[SCAN+rVV10] SSe3V2 (Pmn2_1, No. 31) (remark: doubtful: it includes the strain energy of another functional's geometry): energy of formation = -0.87 eV/atom
[r²SCAN] FeMn2Si2 (Immm, No. 71), on the lattice of FeTi2Si2: bulk modulus = 59 GPa
[GGA-PBEsol] Ag2CaSSe3Si (Cm, No. 8): calculated band gap = 1.22 eV
[Stillinger-Weber (force field)] CdHg2Te5Zn2 (R3m, No. 160) (remark: without LO-TO splitting): top optical phonon = 267 cm-1
[HISS] Cl3Np (P6_3/m, No. 176): calculated band gap = 4.58 eV
[GGA-PBEsol] Ba2CrNbO6 (Fm-3m, No. 225), +1.6% uniaxial strain along [111], other dimensions held (remark: not the ground state): largest spin moment on one atom = 2.643 μB, magnetocrystalline anisotropy (positive for an easy axis) = -0.002 meV/atom, magnetocrystalline anisotropy per volume (positive for an easy axis) = -0.030 MJ/m³, orbital moment of the most magnetic element = -0.037 μB, energy relative to the unstrained cell = 2.810 meV/atom, uniaxial stress, positive in tension = 4.829 GPa
[LDA] In2SSe (P-6m2, No. 187), +2% biaxial strain in the (0001) plane: energy relative to the unstrained cell = 5.088 meV/atom, mean in-plane stress, positive in tension = 1.712 GPa
[optB86b-vdW] NiRhTa4 (I422, No. 97), on the lattice of Ta4RhSn: density of states within about 0.2 eV of the Fermi level = 0.986 states/eV per atom
[r²SCAN] AsGeRh2 (Pmc2_1, No. 26): volume = 15.3 Å³/atom
[GGA-PBEsol] Ni2CuIn2 (P-3m1), +1.5% biaxial strain in the (0001) plane: density of states within about 0.2 eV of the Fermi level = 0.583 states/eV per atom, energy relative to the unstrained cell = 4.495 meV/atom, mean in-plane stress, positive in tension = 3.138 GPa
[r2SCAN+rVV10+SOC] C4H6N2S2Sn (Pmmn), at 4 GPa: hole mass (harmonic mean over directions) = 2.047 m_e
[MACE-MPA-0 (machine-learned potential)] AgAuO2Pb (C2/c, No. 15): lowest optical phonon at the zone centre (negative if imaginary) = 28.26 cm⁻¹